Calculated properties

At the BEEF-vdW level, the (100) surface plane of ZrTi4Ir (space group #12) (t_film = 8.1 Å) (remark: doubtful: it includes the strain energy of another functional's geometry) shows a surface energy of 2.4 J/m2.
At the HISS level, the (100) surface plane of CdHg2Te3 (space group #119) (t_film = 4.6 Å) shows an electron affinity of 3.5 eV.
According to SevenNet-l3i5 (machine-learned potential), the (100) surface plane of CrIr (space group #51) (t_film = 10.4 Å) has a surface energy of 2.8 J/m2.
According to TASK, Be2CuGaSe4 (space group #121) has an electron effective mass of 0.45 m_e.
At the PET-OMAD-S (machine-learned potential) level, a selenium-on-antimony substitution in GaAl2P2Sb (space group #44) (on 1 of 5 sublattice sites) shows a substitution energy of -1.2 eV.
At the DFT-LDA level, In5Al2N2P5 (space group Imm2) shows a calculated gap between filled and empty levels of 0.018 eV.
According to RS-DDH, Sc substituting for La in Ba2LaTaO6 (space group R-3) (1 in 4) has a calculated widest gap near the Fermi level of 5.370 eV and a calculated gap between filled and empty levels of 5.370 eV.
According to HSE06+D3, a 2D form of Bi2S2Te (space group #160) (1 monolayer) has a cleavage energy of 0.3 J/m2.
At the PBEsol+D3(BJ) level, Au substituting for Cu in CuIn5 (space group I4/mcm) (1 in 4) (remark: doubtful: it includes the strain energy of another functional's geometry) shows a substitution energy of -0.6 eV.
According to vdW-DF-cx, a neutral P-on-Te antisite (site 2 of 2) in La4SnPTe2 (space group P2/m) (32-atom cell) has a density of states within about 0.4 eV of the Fermi level of 0.359 states/eV per atom.
According to mBEEF, MgBi2O6 (space group P42/mnm) has a calculated gap between filled and empty levels of 0.025 eV.
At the hybrid DFT (HSE06) level, a (110)-oriented film of Ba3Ga2 (thickness ~12 Å, Eu replacing the outermost Ba atoms) shows a density of states within about 0.2 eV of the Fermi level of 0.610 states/eV per atom, a spin polarisation near the Fermi level of 9.78 % and a largest spin moment on one atom of 7.059 μB.